## fluorinated α-Al2O3(0001), with 15.3 bridging F per nm², band of the symmetric Al-F stretch of F bonded to two Al (mixed with the skeletal bend at Al bonded to three F and three O; one mode per cell), 1.4 nm² cell
rev-vdW-DF2 results
remark: not checked against measurements; less sure, as it couples to atoms that were held
infrared band strength per cell for out-of-plane polarisation: 680 km/mol

## amorphous HfO2 with 6.7 OH per nm², band of the O-H stretch of hydrogen-bonded OH bonded to two Hf (one mode per cell) at the reacting site before the step O-HfCl3* + H2O → O-HfCl2(OH)* + HCl (earlier: HfCl4 binds at O-H and loses Cl as HCl), 1.2 nm² cell
DFT (PBEsol) results
remark: not checked against measurements; one small patch, and a learned potential made the glass; rough, from few k-points
integrated IR absorption intensity per cell, summed over both in-plane polarisations: 1300 km/mol

## a-SiO2 terminated by OH at an areal density of 4.1 nm⁻², band of the rock of CH3 bonded to C (mixed with the rock of CH3 bonded to N; rock of CH2 bonded to C and N; the higher in wavenumber of 2 such; one mode per cell) at the reacting site after the step O-H* + (O)2Hf(NEtMe)2* → (O)3Hf(NEtMe)* + HNEtMe (earlier: Hf(NEtMe)4 binds at O-H and loses NEtMe as HNEtMe, then the grafted group loses NEtMe as HNEtMe to another O-H), 1.5 nm² cell
DFT (PBEsol) results
remark: not checked against measurements; one small patch, and a learned potential made the glass; the product may have lower forms
infrared band strength per cell for out-of-plane polarisation: 13 km/mol

## otherwise H-saturated Si(110) surface, band of the Si-Cl stretch of Cl bonded to Si (mixed with the motion of the slab's own bonds; one mode per cell) at the reacting site after the step GaCl3(g) → GaCl2* + Cl* (at two bonded surface atoms (bare Si and bare Si)), 1.3 nm² cell
r2SCAN+rVV10 results
remark: not checked against measurements; the product may have lower forms
infrared band strength per cell for out-of-plane polarisation: 8.9 km/mol

## Ru(0001), with a quarter layer of O in hcp hollows (2×2), band of the in-plane vibration of H bonded to three Ru (the higher in wavenumber of 2 such; 2 modes per cell) at the reacting site after the step H2 → H* + H* (H2 dissociates at a bond to H), 1.0 nm² cell
rev-vdW-DF2 results
remark: not checked against measurements; the product may have lower forms
infrared band strength per cell for out-of-plane polarisation: 0.0 km/mol

## amorphous InGaZnO4 with 6.9 OH per nm², band of the O-H stretch of OH bonded to two Zn (one mode per cell) at the reacting site before the step O-H* + AlMe3 → O-AlMe2* + CH4, 1.2 nm² cell
DFT (PBEsol) results
remark: not checked against measurements; one small patch, and a learned potential made the glass; rough, from few k-points
integrated IR absorption intensity per cell, summed over both in-plane polarisations: 88 km/mol

## β-Si3N4(0001) with 6.0 NH2 and 6.0 NH per nm², band of the less bonded N-H stretch of hydrogen-bonded NH2 bonded to Hf and Si (one mode per cell) at the reacting site after the step N-HfCl3* + NH3 → N-HfCl2(NH2)* + HCl (earlier: HfCl4 binds at N-H and loses Cl as HCl), 1.5 nm² cell
rev-vdW-DF2 results
remark: not checked against measurements; the product may have lower forms
infrared band strength per cell for out-of-plane polarisation: 10 km/mol

## Ag(111) with no preadsorbed species, band of the rock of CH3 bonded to N (mixed with the antisymmetric N-C stretch of CH3 bonded to N; the 3rd highest in wavenumber of 3 such; one mode per cell) at the reacting site after the step SiMe3(NMe2) → SiMe3* + NMe2*, 1.2 nm² cell
DFT (PBEsol) results
remark: not checked against measurements; the product may have lower forms
infrared band strength per cell for out-of-plane polarisation: 0.0 km/mol